Simulation summary

r2SCAN-D4//ωB97X-D3(BJ) run on dissociative ionization of gas-phase SeH(hmds) via e⁻ + SeH(hmds) → SeH + hmds⁺ (rearranged isomer) + 2 e⁻, hmds: bis(trimethylsilyl)amido (remark: not checked against measurements) finished: Eth (thermochemical, 0 K) = 8.12 eV
RPBE//rev-vdW-DF2 run on reaction Cu(acac)2(g) + H2(g) → Cu(s) + 2 Hacac(g), Hacac: acetylacetone (enol), acac: acetylacetonate (remark: this method missed its lab check, putting depositions too far uphill) finished: reaction energy from total electronic energies = -1.18 eV, Gibbs free energy change at 200 °C for gaseous reactants and products each at 1 bar = -1.22 eV, Gibbs free energy change at 300 °C for gaseous reactants and products each at 1 bar = -1.26 eV, Gibbs free energy change at 400 °C for gaseous reactants and products each at 1 bar = -1.28 eV
RPBE//r2SCAN+rVV10 run on HfF4(100) surface, reaction Hf* + 4 F* + 3 Htfac(g) → Hf vacancy + HfF(tfac)3(g) + 3 HF(g) (tfac = trifluoroacetylacetonate) at a top Hf atom (originally bonded to 6 F), 1.52 nm² cell (remark: r2SCAN+rVV10 missed its lab check on which materials etch) finished: energy of the overall reaction per atom removed = 1.73 eV
LDA run on Y,W-codoped polar orthorhombic HfO2 (Pca2₁) with 12.5% Y and 6.25% W on the cation sites, stress-free, one quasi-random Hf26Y4W2O64 cell (remark: not checked against measurements) finished: lattice constant a = 5.213 Å, b-axis lattice parameter = 5.008 Å, cell length c = 5.028 Å
RPBE//rev-vdW-DF2 run on CpRu(CO)2Et* → CpRu(CO)2(C2H4)* + H* on Ru(10-15) with 8.9 CO per nm² preadsorbed, 1.69 nm² cell (remark: it binds differently on the clean surface) finished: TS energy shift, covered minus clean surface, gas-referenced = 2.88 eV
LC-ωPBE-D3(BJ)/SMD//B3LYP-D4 run on hydrolysis of the Y-O bond of Y(OH)2(H2O)-OSi(OH)3 under acidic conditions with H3O⁺ in aqueous solution (cluster model of a silicate of Y), 3 further explicit waters, etchant at 1 mol/L, hydrolysis (remark: this method missed its lab check; the metal has fewer neighbors than in many solids, so may react far more easily than its film; the metal may hold too few waters; ωB97M-V's barriers on metals are below measured ones; forms with a further bridge, which can be much lower, were left out) finished: Gibbs free energy barrier at 25 °C (largest rise from the reactants or any preceding minimum) = 45.6 kJ mol⁻¹, log10(k_Eyring/s⁻¹) per bond at 25 °C with 1 mol/L etchant = 4.8
HSE06 ΔSCF on r2SCAN geometries run on amorphous Ga2O3 (a-Ga2O3), Ga atom (neighbours O at 1.87, 1.87 and 1.87 Å; H at 1.52 Å; nearest metal Ga at 2.94 Å; 1.52 Å from the defect) at an O vacancy holding one H (charge -1; as H on metal; the missing O was bonded to 3 Ga; nearest metals Ga at 1.6 Å, Ga at 1.9 Å, Ga at 2.1 Å, Ga at 3.2 Å and Ga at 3.4 Å) (remark: not checked against measurements; a learned potential made the glass; metals trap two of the electrons; without the cell's charged background, about 0.2 eV higher per unit of positive charge) finished: ΔBE(Ga 2p) relative to the Ga mean in the defect-free film = -0.27 eV
HISS run on α-quartz O2Si, interstitial hydrogen atom paired with substitutional phosphorus on the silicon site (H_i–P_Si), net spin 0 μB at charge +2 and 1 μB at charge +1 (remark: it has rearranged away from the named sites; one charge is never the lowest (negative U); the pair isn't bound at some charges; one vibration describes it poorly; from an extrapolated curve; such values missed their lab check) finished: Huang–Rhys factor on the q = +1 potential energy surface, starting from the q = +2 structure = 110